Simulation summary

| Formula | Symmetry | System | Functional | Remark | Result |
|---|---|---|---|---|---|
| (0001)-oriented β-Si<sub>3</sub>N<sub>4</sub> with 6.0 OH and 6.0 NH surface species per nm² | - | band of the Si-O stretch of OH bonded to Si (mixed with the antisymmetric Si-N stretch of NH bonded to two Si; one mode per cell) at the reacting site after the step O-H* + HfCl4 → O-HfCl3* + HCl, computational cell 1.5 nm² in area | PBEsol | not checked against measurements; the product may have lower forms; rough, from few k-points | infrared intensity (per cell, summed over both in-plane directions) 120 km/mol |
| the reaction H2* → 2 H* on Rh(211) precovered with 7.5 O per nm² | - | 1.07 nm² cell | harmonic transition-state theory on RPBE//rev-vdW-DF2 | - | log10 of the forward rate constant in s⁻¹ (200 °C) 12.9; log10 of the forward rate constant in s⁻¹ (300 °C) 12.9; log10 of the forward rate constant in s⁻¹ (400 °C) 12.9; log10 of the backward rate constant in s⁻¹ (300 °C, per site at unit coverages) 10.5 |
| α-quartz silica | P3<sub>2</sub>21, No. 154 | S replacing O next to Zr replacing Si, charge +1, spin 1/2, about C1 symmetry, nucleus: O with 2 Si at 1.60 to 1.62 Å, 3.05 Å from the atom with the most spin, the higher in isotropic coupling's size of 2 such | r²SCAN on HSE06 geometries | in a test radical the isotropic part was over 25% off the all-electron value | isotropic ¹⁷O hyperfine coupling a -3.33 MHz; axial ¹⁷O hyperfine coupling b (A∥ = a + 2b) -4.99 MHz |
| the reaction Ti(CH3)Cl3* + SiCl3* → Ti(CH3)Cl2* + SiCl4* on Si-terminated C49-TiSi2(021) (axes a < c < b) | - | - | harmonic transition-state theory on r²SCAN+rVV10//rev-vdW-DF2 | the same calculation in rev-vdW-DF2 missed its lab check on barriers; the surface itself rearranges; the path may rise further; only an estimate, as no saddle converged; further bonds break past the saddle | log10 of the backward rate constant in s⁻¹ (300 °C, per site at unit coverages) 9.7 |
| W replacing Cu at the Σ5 [001](210) symmetrical tilt boundary of fcc Cu | - | 1 W per 0.14 nm² of GB, tension ⊥ GB, 0 K, fixed lateral cell, 30-site bicrystal, min. lateral size 3.6 Å, GB–GB distance 12 Å | PBEsol | not checked against measurements; too small to tell from the scatter between runs | change in the ideal tensile strength from the clean boundary's 7.4 % |
| amorphous indium gallium zinc oxide with an atomic ratio of In:Ga:Zn = 1:3:6 | - | O atom (neighbours Zn at 1.85 Å (which has 3 O), Ga at 1.96 Å (5 O), Zn at 1.98 Å (4 O), Zn at 2.10 Å (4 O); 3.27 Å from the defect) at an O vacancy (charge 0; the missing O was bonded to 4 Zn; nearest metals Zn at 1.6 Å, Zn at 1.8 Å, Zn at 1.9 Å, Zn at 2.6 Å and Ga at 3.5 Å), spectral broadening 1 eV, measured ZnO peak used as the energy calibration standard | r²SCAN with half a core hole | such values missed their lab check; a learned potential made the glass | onset of the O K-edge absorption (where the cross-section reaches 0.25 Mb) 531.87 eV; centroid of the O K-edge absorption (over 528 to 548 eV) 539.53 eV; peak energy of the O K-edge absorption (1st of 3 peaks) 535.2 eV; peak energy of the O K-edge absorption (2nd of 3 peaks) 540.4 eV; peak energy of the O K-edge absorption (3rd of 3 peaks) 544.7 eV |
| amorphous Ga-Zn oxide (Ga:Zn = 2:1) | - | O atom (of a hydroxyl; neighbours Zn at 1.98 Å (which has 3 O), Zn at 2.00 Å (4 O); H at 0.977 Å; 0.98 Å from the defect) at interstitial H (charge -1; as a hydroxyl; nearest metals Zn at 2.2 Å, Zn at 2.5 Å, Ga at 2.5 Å, Ga at 2.7 Å and Ga at 2.7 Å) | r²SCAN ΔSCF | a learned potential made the glass; the structure isn't a minimum in HSE06; metals trap two of the electrons; includes a lasting rearrangement of the glass; without the cell's charged background, about 0.2 eV higher per unit of positive charge | core-level O 1s binding-energy shift (relative to its element's mean in the defect-free film) 0.32 eV |
| reaction RuF5* + AlCl2* → RuF4* + AlCl2F* on the Al/Ru-terminated RuAl(110) surface | - | - | RPBE//rev-vdW-DF2 | this method puts whole depositions too far uphill | reaction energy (each species adsorbed separately) -1.59 eV |
| the reaction N(CH3)2* → CH3NCH2* + H* on Mo/Si-terminated tetragonal MoSi2(110) | - | - | rev-vdW-DF2 | this method missed its lab check | activation barrier from the adsorbed reactant 0.93 eV |
| clean TiC(100) with adsorbed OH | - | 0.82 intact molecules per nm² | r²SCAN+rVV10 | this method missed its lab check; at best metastable, as a reacted form is lower in r2SCAN+rVV10 | adsorption energy (negative if bound) -2.70 eV |
| W on Ga's site with added F near the interface of amorphous SiO2 on amorphous InGaZnO4 (model 2) | - | 2.5 Å into the amorphous InGaZnO4 from interface 1 | HISS | one site in one model; includes a wider rearrangement of the stack; a lower state of another sort isn't counted; not checked against measurements | binding energy (positive if bound) relative to a free F atom (Fermi level at the VBM of amorphous InGaZnO4) 1.38 eV; binding energy (positive if bound) relative to a free F atom (Fermi level at mid-gap of amorphous InGaZnO4) 3.16 eV |
| amorphous indium gallium zinc oxide with an atomic ratio of In:Ga:Zn = 3:1:1 | - | O atom (bonded to 3 In and 1 Ga; 3.48 Å from the defect) at interstitial H (charge -1; as a hydroxyl; nearest metals Ga at 2.4 Å, Zn at 2.5 Å, In at 2.6 Å, In at 2.8 Å and In at 2.9 Å) | r2SCAN | not checked against measurements; a learned potential made the glass; it may ionize in a larger cell; metals trap two of the electrons, and in HSE06 such forms are almost never as stable as charge +1; includes a lasting rearrangement of the glass; without the cell's charged background, about 0.2 eV higher per unit of positive charge; with the core hole its sign may differ | initial-state O 1s binding-energy shift (relative to its element's mean in the defect-free film) 0.22 eV; initial-state O 1s binding-energy shift (relative to the same atom without the defect) 0.03 eV |
| SiCl<sub>2</sub>F(ads) → SiClF(ads) + Cl(ads) on Si-terminated Mo<sub>5</sub>Si<sub>3</sub>(110) | - | - | harmonic transition-state theory on optB88-vdW//rev-vdW-DF2 | the same calculation in rev-vdW-DF2 missed its lab check on barriers | log10 of the forward rate constant in s⁻¹ (200 °C) 9.5; log10 of the forward rate constant in s⁻¹ (300 °C) 10.1; log10 of the forward rate constant in s⁻¹ (400 °C) 10.6; log10 of the backward rate constant in s⁻¹ (300 °C, per site at unit coverages) 3.6 |
| amorphous indium gallium zinc oxide with an atomic ratio of In:Ga:Zn = 10:1:1 | - | In atom (with a share of the trapped electrons; neighbours O at 2.05, 2.21, 2.36 and 2.43 Å; nearest metal Ga at 2.70 Å; 1.79 Å from the defect) at an O vacancy holding one H (charge -1; as H on metal; the missing O was bonded to 3 In and 1 Ga; nearest metals In at 1.8 Å, Ga at 1.9 Å, In at 2.4 Å, In at 2.8 Å and In at 3.4 Å) | r2SCAN | not checked against measurements; a learned potential made the glass; it may ionize in a larger cell; metals trap two of the electrons, and in HSE06 such forms are almost never as stable as charge +1; without the cell's charged background, about 0.2 eV higher per unit of positive charge; with the core hole its sign may differ | initial-state In 1s binding-energy shift (relative to its element's mean in the defect-free film) 0.16 eV; initial-state In 1s binding-energy shift (relative to the same atom without the defect) 0.25 eV |
| SiH<sub>2</sub>I<sub>2</sub>* → SiH<sub>2</sub>I* + I* on the Si-terminated TaSi<sub>2</sub>(10-12) surface with 3.9 N(CH<sub>3</sub>)<sub>2</sub>/nm² preadsorbed | - | slab area 1.53 × 10⁻¹⁴ cm² per cell | optB88-vdW//rev-vdW-DF2 | the same calculation in rev-vdW-DF2 missed its lab check on clean surfaces' barriers; an adsorbed state may be short-lived; it may split as it lands; the layer rearranges into a higher form than its reference, and a lower one may exist; only an estimate, as no saddle converged | activation barrier from the adsorbed reactant 0.90 eV |
| Al substituting for Co at the coincidence interface of B20 CoSi(001) with O-terminated α-quartz SiO2(0001) | - | one solute atom per 1.54 nm², matched at 8:7 surface cells, rotated by 0°, SiO2 strained by 2.9% and 1.8% | r2SCAN | not checked against measurements; an idealized interface, with no sites tried inside the SiO2; the partner has distorted; r2SCAN probably overstates its magnetism; the host has moments that may be an artifact; the interface was relaxed in a higher electronic state | segregation energy from a substitutional site in bulk CoSi (negative if bound) (most stable site) -2.18 eV |
| monoclinic hafnium oxide | - | Zr replacing Hf next to a vacancy on the O sublattice, charge -2, on the O site with 4 Hf at 2.14 to 2.25 Å, atom: Hf with 6 O at 2.11 to 2.24 Å, 2.0 Å from the defect | PBEsol ΔSCF on r²SCAN geometries | such values missed their lab check, which had only other elements; the ground state's spin is unsure; the frozen core may make Hf's shifts 10 to 20% too large; less sure, as charge may have moved towards the hole | core-level Hf 4f binding-energy shift (relative to the perfect crystal) -1.74 eV |
| Ir | Fm-3m | dissolved Y | r2SCAN | this method missed its lab check on differences between solutes | equilibrium activation energy of diffusion by vacancies, from its most stable site 3.69 eV |
| amorphous indium gallium zinc oxide with an atomic ratio of In:Ga:Zn = 2:1:3 | - | O atom (bonded to 2 Ga and 1 Zn; 3.15 Å from the defect) at an O vacancy holding one H (charge -1; as H on metal; the missing O was bonded to 3 In; nearest metals In at 2.1 Å, In at 2.6 Å, In at 2.6 Å, Ga at 2.6 Å and Ga at 3.1 Å) | HSE06 on r²SCAN geometries | such values missed their lab check; a learned potential made the glass; the structure isn't a minimum in HSE06; it may ionize in a larger cell; metals trap two of the electrons, and in HSE06 such forms are almost never as stable as charge +1 | quadrupole coupling C_Q of ¹⁷O 4.92 MHz |
| N_3≡P configuration, P substituting for the dangling-bond Si, near the interface of Si<sub>3</sub>N<sub>4</sub> on the polar GaN faces | - | interface 2 between GaN (N face, (000-1)) and amorphous Si<sub>3</sub>N<sub>4</sub>, 5.1 Å into the Si<sub>3</sub>N<sub>4</sub> | TASK | one site in one model; the glass itself may hold the carrier; the defect moves or rebonds away from this site; the same calculation in HSE06 missed its lab check | transition level above valence band of GaN (+2/0) 0.73 eV |
| C | Fd-3m | interstitial He at the 90° Shockley partial, Burgers vector 1/6⟨112⟩, line along ⟨110⟩, glide plane (111), core structure: glide set, with the double-period reconstruction, one defect per 10.1 Å of line | HSE06 on r²SCAN geometries | the same calculation in r2SCAN missed its lab check in Si | binding energy to the dislocation (positive if they attract, charge 0) 2.72 eV |
| isolated Co adatom at a close-packed step edge of V(110) | - | - | RPBE | the same calculation in r2SCAN+rVV10 missed its lab check on metal adatoms; the adatom is metastable, as it's lower once it enters or rearranges the surface; the program warned about an electronic state; functionals disagree on its spin | adsorption energy at the step's foot, from the free atom (negative if bound) -4.631 eV |
| borosilicate glass with a 4:15 molar ratio of boron to silicon (model composition Si<sub>30</sub>B<sub>8</sub>O<sub>72</sub>) | - | one N2 molecule, at one cell's bottleneck, in a ring of 6 Si, 2 B and 8 O atoms, centred 2.04 Å from the nearest atom of the undisturbed glass, closest contact N to O 2.47 Å | r²SCAN+rVV10 | not checked against measurements; the glass is a bond-switching model | barrier to permeation (highest point of the easiest path through the glass, relative to the free gas) 1.04 eV; barrier to diffusion (highest point of the easiest path through the glass, relative to the lowest site) 1.32 eV; zero-point correction to the barrier to permeation 0.06 eV |
| Si<sub>0.5</sub>Ge<sub>0.5</sub>(100) surface with OH on the Si atom and H on the Ge atom of every dimer, on alternating sides of the dimer row | - | etch step (*GeH)(*Si)2Si(OH) + HF(g) + H2O(g) → (*GeH)(*Si)SiF(OH) + *SiH + H2O(g) (HF breaking the Si-Si back bond, with H2O as the proton's relay), Si site, nearest neighbors before the step: O 1.66 Å, Si 2.35 Å, Si 2.36 Å, Ge 2.47 Å, bond broken: 2.35 Å, cell area: 1.22 nm² | r²SCAN+rVV10 | not checked against measurements; one random arrangement of the alloy | co-adsorption energy of both molecules before reaction (negative if bound) -1.34 eV; reaction energy (from the separated reactants to the separated products, at the best site found) -1.04 eV |